First-principles data

| compound | space group | theory | result |
|---|---|---|---|
| trigonal BH₂MnO₆P | P3₁21, No. 152 | r2SCAN+U | electrons per atom (filled shells, P 3p) 1.1; band centre from the valence band top (filled shells, P 3p) -6.43 eV; electrons per atom (filled shells, O 2p) 5.0; band centre from the valence band top (filled shells, O 2p) -4.26 eV |
| trigonal CdGa₂LiPt₂ | P3̄m1, No. 164 | r2SCAN | reflectance (450 nm) 60 %; reflectance (550 nm) 76 %; reflectance (633 nm) 77 %; reflectance (650 nm) 78 % |
| orthorhombic N₆SnSr₇ | Pbcn, No. 60 | r2SCAN | energy of formation -0.7 eV per atom |
| Pa | I4/mmm | r2SCAN | states at the Fermi level 2.16 per eV per atom |
| Ru6Ga5Al | Cmmm | r2SCAN | electrons per atom (filled shells, Ru 4d) 7.5; band centre from the Fermi level (filled shells, Ru 4d) -2.09 eV; electrons per atom (filled shells, Ga 4s) 0.9; band centre from the Fermi level (filled shells, Ga 4s) -7.51 eV; electrons per atom (filled shells, Ga 4p) 2.0; band centre from the Fermi level (filled shells, Ga 4p) -3.96 eV |
| tetragonal BrClGd₂O₂ | P4mm, No. 99 | HSE06 | calculated least direct gap 5.96 eV |
| triclinic CH₇N₇O₄ | P1̄, No. 2 | r2SCAN+rVV10 | elastic constant (C11) 42.7 GPa; elastic constant (C12) 5.8 GPa; elastic constant (C13) 32.8 GPa; elastic constant (C22) 22.6 GPa; elastic constant (C23) 13.0 GPa; elastic constant (C33) 40.0 GPa |
| monoclinic C₂₂H₁₄Cl₂O | Pc, No. 7 | HSE06 | calculated band gap 2.6 eV |
| tetragonal BaCsNpO₄ | I4mm, No. 107 | r2SCAN | magnetisation 0.17 T |
| rhombohedral Ni₂O₆SbSc | R3, No. 146 | HSE06 | calculated least direct gap 4.50 eV; calculated band gap with spin-orbit coupling 4.45 eV |
| orthorhombic AtTeY | Pmmn, No. 59 | r2SCAN+rVV10 | nearest neighbours (Y–Te) 3.06 Å; nearest neighbours (Y–At) 3.13 Å |
| tetragonal BiMg₂Sc | P4/mmm, No. 123 | r2SCAN | energy of formation -0.3 eV per atom |
| orthorhombic Fe₅Ta | Cmmm, No. 65 | r2SCAN | interband ε2 (3 eV) 21; interband ε2 (5 eV) 10 |
| Li5MnI8 | Cmmm | r2SCAN+U+rVV10 | mean Bader basin volume (Li) 4.1 Å³; mean Bader basin volume (Mn) 12.8 Å³; mean Bader basin volume (I) 47.2 Å³ |
| tetragonal Ag₅CaSc₄ | P4/mmm, No. 123 | r2SCAN | colour CIELAB (L*) 69; colour CIELAB (a*) 7; colour CIELAB (b*) 2; colour CIELAB (C*) 7 |
| Gd2O2IBr | P4mm | r2SCAN+rVV10 shifted to the HSE06 gap | onset of direct absorption at 1 per μm 4.81 eV; calculated onset above band gap 0.28 eV; onset of direct absorption at 10 per μm 5.52 eV; direct absorption at 589 nm 0.00 per μm; efficiency of an ideal solar cell 0.5 μm thick by direct absorption 0.0 % |
| Zr4CoGa3 | Pmm2 | r2SCAN | log moment slope with log volume 2.64; hydrostatic bulk modulus 121 GPa |
| hexagonal Ca₃CuGa₃Si₂ | P6̄2m, No. 189 | r2SCAN | wavelength (dip in reflectance) 720 nm; reflectance (dip in reflectance) 51 % |
| Sc4SeS3 | Cmmm | HSE06 | calculated band gap 0.0 eV |
| tetragonal Ac₂CaNTl | P4/mmm, No. 123 | r2SCAN+rVV10 | reflectance (450 nm) 44 %; reflectance (550 nm) 44 %; reflectance (633 nm) 47 %; reflectance (650 nm) 47 % |
| tetragonal Ir₂MgNb₂ | P4/mbm, No. 127 | r2SCAN | resistivity times mean free path along worst axis 18.8 ×10⁻¹⁶ Ω m² |
| orthorhombic GdPd | Cmcm, No. 63 | r2SCAN | absorption of a small sphere in water (400 to 700 nm) 20 μm²/μm³; absorption of a small sphere in water (700 to 1350 nm) 7.3 μm²/μm³ |
| tetragonal CaMgRb₂Sb₂ | P4̄m2, No. 115 | r2SCAN+rVV10 | calculated least direct gap 1.71 eV; calculated band gap with spin-orbit coupling 1.50 eV |
| NaTlUCl6 | P-31c | r2SCAN+U | electrons per atom (filled shells, Tl 6s) 2.0; band centre from the valence band top (filled shells, Tl 6s) -3.45 eV; electrons per atom (filled shells, Tl 6p) 0.6; electrons per atom (filled shells, U 6d) 2.1; electrons per atom (filled shells, U 5f) 2.7; band centre from the valence band top (filled shells, U 5f) -0.81 eV |